Calculated properties

When the reaction TaBr* → Ta* + Br* on Al-terminated Al₃Ta(110) precovered with 2.9 I per nm² (1.4 nm² of surface per periodic cell) is calculated with harmonic transition-state theory on rev-vdW-DF2 (remark: this method missed its lab check on clean surfaces' barriers; an adsorbed state may be short-lived), the log10 of the forward rate constant in s⁻¹ (200 °C) is 8.6, the log10 of the forward rate constant in s⁻¹ (300 °C) is 9.3, the log10 of the forward rate constant in s⁻¹ (400 °C) is 9.8 and the log10 of the backward rate constant in s⁻¹ (300 °C, per site at unit coverages) is 10.3.
We ran HSE06 at r2SCAN's lattice on a beryllium–sulfur defect pair (Be_Ga–S_N) in wurtzite gallium(III) nitride (charge 0, Cs symmetry, local vibrational mode: the 2nd highest of 5, in a phonon gap) (remark: its lab check passed, but had no case like this) and found that its harmonic wavenumber is 461 cm-1.